Compound & Symmetry & Case & Functional & Remark & Result \\
\hline
amorphous CaSi2 & - & melt-quenched & DFT-PBEsol & a learned potential made the glass & typical Ca–Ca nearest-neighbor distance 3.62 Å; typical interatomic distance from calcium to the closest silicon 2.93 Å; typical Si–Si nearest-neighbor distance 2.37 Å \\
Al2Ca & #227 & Ca lattice sites left vacant at random, 5.9 per 100 lattice sites, or 18% of the Ca sites & DFT-PBEsol & - & typical Ca–Ca nearest-neighbor distance 3.46 Å; typical distance d(Ca–Al) to the closest Al atom 3.20 Å; typical Al–Al nearest-neighbor distance 2.77 Å \\